Computed values

Within r2SCAN0+SOC, rhombohedral Sb2Te3 in R-3m (-0.8% uniaxial strain along [1-100]) is found to have a computed band gap of 0.51 eV. In experiments on unstrained Sb2Te3 (rhombohedral, R-3m), the band gap is 0.3 eV.
Within PBEsol, RhZnAl4 in I41/amd (remark: without LO-TO splitting) is found to have a highest Γ-point phonon frequency of 344 cm^-1.
TiMnTe4 in P-3m1 (sheared by +2.25% between the [11-20] and [0001] axes) was studied in PBEsol+SOC, where its DOS within ~0.2 eV of EF equals 0.667 states/eV per atom, its largest single-site spin moment (m_max) equals 3.025 μB and its magnitude of the largest atomic orbital magnetic moment equals 0.077 μB.
Within HSE12s, NaBiSe2 in R-3m is found to have a computed band gap of 1.66 eV.